Calculated properties

CsGaSe2-mC64 (C2/c, monoclinic)
functional: r²SCAN+rVV10
magnetic moment: 0.00 μB/atom

ordered CdAs0.5P0.5 (P2_12_12_1, orthorhombic)
functional: r²SCAN+rVV10
bulk modulus: 67 GPa

MgMoO4 (P-1, triclinic)
functional: DFT (r2SCAN)
shear modulus: 12 GPa
Young's modulus: 29 GPa

Tl3TaO4 (I-43m, cubic)
functional: DFT (r2SCAN)
density: 8.78 g/cm³
energy above competing phases: 152 meV/atom

Re2IrAl2 (110) surface (I4/mmm, tetragonal)
functional: DFT (PBEsol)
surface energy: 2.64 J/m2

CsPrCuTe3 (010) surface (Cmcm, orthorhombic)
functional: r²SCAN+rVV10
surface energy: 0.30 J/m2

PKU-5 (Al4B6O15), temperature: 300
functional: DFT (r2SCAN)
lattice thermal conductivity in its best direction at 300 K by the Boltzmann equation in r2SCAN: 23.32 W/(m K)
mean lattice thermal conductivity with one isotope of each element at 300 K by the Boltzmann equation in r2SCAN: 14.79 W/(m K)
share of the heat-carrying phonons' scattering that is by four-phonon collisions at 300 K by the Boltzmann equation in r2SCAN: 6.2 %
free path beyond which half of the heat is carried at 300 K by the Boltzmann equation in r2SCAN: 79.4 nm
lattice thermal conductivity along a at 300 K by the Boltzmann equation in r2SCAN: 10.44 W/(m K)
lattice thermal conductivity along b at 300 K by the Boltzmann equation in r2SCAN: 10.44 W/(m K)

Na2GeICl3 (Imm2, orthorhombic)
functional: r²SCAN+rVV10
magnetic moment: 0.00 μB/atom

ordered Ta0.5Nb0.5O2 (C2/m, monoclinic), temperature: 300
functional: Boltzmann equation in the hybrid HSE06
mean lattice thermal conductivity at 300 K by the Boltzmann equation in HSE06: 11.57 W/(m K)
lattice thermal conductivity in its worst direction at 300 K by the Boltzmann equation in HSE06: 9.16 W/(m K)
ratio of the best direction's lattice thermal conductivity to the worst's at 300 K by the Boltzmann equation in HSE06: 1.67
mean width of the phonons, as a share of their frequency, at 300 K by the Boltzmann equation in HSE06: 1.12 %
share of the lattice thermal conductivity that is tunnelling between modes at 300 K by the Boltzmann equation in HSE06: 1.88 %

Ba2TaNb4O9 (P4/mmm, tetragonal)
functional: DFT (r2SCAN)
spin polarisation of the current, negative for the minority spin: 0.00 %
lowest plasma frequency of any direction: 0.87 eV
highest plasma frequency of any direction: 3.69 eV
resistivity times mean free path: 31.5 10⁻¹⁶ Ω m²
resistivity times mean free path, along the best axis: 21.7 10⁻¹⁶ Ω m²
resistivity times mean free path, along the worst axis: 325.9 10⁻¹⁶ Ω m²

Dy3BeZrS7 (P6_3, hexagonal)
functional: r²SCAN+rVV10
formation energy: -2.02 eV/atom

Hf6CN (P-31c, trigonal)
functional: DFT (r2SCAN)
phonon-limited resistivity at 300 K along the best direction in r2SCAN: 137.42 μΩ cm